Computed values

InGaZnO4 quenched into the amorphous state at 270 K ps⁻¹, Zn atom (neighbours O at 1.93, 2.01 and 2.02 Å; H at 1.65 Å; nearest metal Zn at 2.98 Å; 1.65 Å from the defect) at an O vacancy holding one H (charge +1; as H on metal; the missing O was bonded to 1 In and 2 Zn; nearest metals Zn at 1.8 Å, In at 2.2 Å, Zn at 2.3 Å, In at 2.8 Å and Ga at 3.1 Å)
functional: HSE06 on r2SCAN geometries
remark: such values missed their lab check; a learned potential made the glass; includes a lasting rearrangement of the glass
nuclear quadrupole coupling constant C_Q of ⁶⁷Zn: -14.0 MHz
EFG asymmetry parameter η: 0.71